With vdW-DF3-opt2, we obtain for ScSi2 (space group Cmcm, #63) (applied [010]–[100] shear of +4.5%) a density of states within about 0.2 eV of the Fermi level of 0.392 states/eV per atom.

With DFT-LDA, we obtain for Ag2B (space group P6_3/mmc, #194) a density of states within about 0.2 eV of the Fermi level of 0.339 states/eV per atom.

Calculations on HfSi2 (space group P6_222, #180) with r2SCAN-L yield a density of states within about 0.2 eV of the Fermi level of 0.339 states/eV per atom.

Calculations on BaNiPb2 (space group Cmcm, #63) with r2SCAN+SOC yield a density of states within about 0.2 eV of the Fermi level of 0.636 states/eV per atom.

With LAK, we obtain for hexagonal VB2 (-2.4% biaxial strain in (0001), no Poisson relaxation) a density of states within about 0.2 eV of the Fermi level of 0.382 states/eV per atom, a mean Fermi velocity of 5.176 10⁵ m/s, an energy relative to the unstrained cell of 26.14 meV/atom and a mean in-plane stress, positive in tension of -22.13 GPa.

Calculations on hcp Pt with DFT (r2SCAN) yield a density of states within about 0.2 eV of the Fermi level of 1.610 states/eV per atom.

With DFT (r2SCAN), we obtain for TaFe6Ga (space group P4/mmm, #123) (+3% uniaxial deformation along [001]) a density of states within about 0.2 eV of the Fermi level of 0.512 states/eV per atom, a spin polarisation near the Fermi level of -45.97 % and a largest spin moment on one atom of 2.409 μB.

Calculations on In2Pb7 (space group P-31m) with WC (remark: doubtful) yield a density of states within about 0.2 eV of the Fermi level of 0.436 states/eV per atom.

Calculations on VPt2Se3Te3 (space group Cm) with r2SCAN+rVV10 yield a density of states within about 0.2 eV of the Fermi level of 0.356 states/eV per atom, a spin polarisation near the Fermi level of 30.84 % and a largest spin moment on one atom of 1.841 μB.

With DFT-LDA, we obtain for NiAs-type AlAs (space group P6_3/mmc, #194) (+2% biaxial strain in (0001), no Poisson relaxation) a density of states within about 0.2 eV of the Fermi level of 0.195 states/eV per atom, a mean Fermi velocity of 7.053 10⁵ m/s, an energy relative to the unstrained cell of 8.429 meV/atom and a mean in-plane stress, positive in tension of 3.701 GPa.

Calculations on CrRu5Si4 (space group P4/mmm, #123) with r2SCAN+rVV10 (remark: not the ground state) yield a density of states within about 0.2 eV of the Fermi level of 0.265 states/eV per atom and a largest spin moment on one atom of 2.591 μB.

Calculations on KLiAuAs (space group R3m, #160) (lattice fixed to that of KLiTlAs) with DFT (r2SCAN) yield a density of states within about 0.2 eV of the Fermi level of 0.152 states/eV per atom and a mean Fermi velocity of 4.828 10⁵ m/s.

Calculations on YCd2 (space group Cmcm, #63) with DFT-LDA yield a density of states within about 0.2 eV of the Fermi level of 0.588 states/eV per atom.

Calculations on Au3BiSe4 (space group I-42m, #121) (lattice fixed to that of Ag3BiSe4) with DFT (PBEsol) yield a density of states within about 0.2 eV of the Fermi level of 0.594 states/eV per atom.

Calculations on Pb6SiGeO2 (space group P4/mmm) with DFT (r2SCAN) (remark: doubtful) yield a density of states within about 0.2 eV of the Fermi level of 0.173 states/eV per atom.

With rSCAN, we obtain for KS (space group P6_3/mmc, #194) (NiAs-type starting geometry) a density of states within about 0.2 eV of the Fermi level of 1.165 states/eV per atom and a mean Fermi velocity of 2.718 10⁵ m/s.

With GAM, we obtain for V4W (space group I4/m, #87) a density of states within about 0.2 eV of the Fermi level of 1.446 states/eV per atom.

With DFT (r2SCAN), we obtain for MnP-type IrSi (space group Pnma, #62) (biaxially strained by +1% in the (001) plane) a density of states within about 0.2 eV of the Fermi level of 0.437 states/eV per atom, an energy relative to the unstrained cell of 3.216 meV/atom and a mean in-plane stress, positive in tension of 3.654 GPa.

With vdW-DF-C09, we obtain for Ni3In2Te2 (space group C2/m, #12) (biaxially strained by +1% in the (100) plane) a density of states within about 0.2 eV of the Fermi level of 0.516 states/eV per atom, an energy relative to the unstrained cell of 1.669 meV/atom and a mean in-plane stress, positive in tension of 1.183 GPa.

With rSCAN, we obtain for FeRu7 (space group Fm-3m, #225) a density of states within about 0.2 eV of the Fermi level of 0.963 states/eV per atom, a spin polarisation near the Fermi level of -2.13 % and a largest spin moment on one atom of 2.728 μB.

Calculations on Sn4C3O (space group Cmmm, #65) with AM05 yield a density of states within about 0.2 eV of the Fermi level of 0.193 states/eV per atom.

Calculations on La2CoSiGe (space group Cm, #8) (-2.4% [100] uniaxial strain, lateral dimensions fixed) with DFT (PBEsol) yield a density of states within about 0.2 eV of the Fermi level of 0.801 states/eV per atom, an energy relative to the unstrained cell of 4.831 meV/atom and a uniaxial stress, positive in tension of -3.019 GPa.

With DFT (r2SCAN), we obtain for Hg3Be2Se3Te2 (space group R3m, #160) (at 4 gigapascals) a density of states within about 0.2 eV of the Fermi level of 0.382 states/eV per atom.

With vdW-DF2, we obtain for V3PdCu (space group I4mm, #107) (biaxially strained by +3% in the (001) plane) a density of states within about 0.2 eV of the Fermi level of 0.895 states/eV per atom.